Calculated properties

* gallium monoarsenide (GaAs), zinc–vacancy defect pair (Zn(Ga)–V(As)), charge +1, spin 1/2, about Cs symmetry, nucleus: As with 4 Ga at 2.45 to 2.47 Å, 2.45 Å from the atom with the most spin: r2SCAN on HSE06 geometries (remark: this charge is never the stable one) ⁷⁵As nuclear quadrupole coupling constant 21.2 MHz, Voronoi spin population of the atom 0.045 electrons